## ordered Mg0.25Zn0.75Se (space group P-43m), Li dopant on a Zn site (Li_Zn), an ordered alloy
DFT-r2SCAN results
distance from the Li atom to its nearest neighbour, Se (charge 0): 2.44 Å
displacement of the Li atom from the lattice site (charge 0): 0.17 Å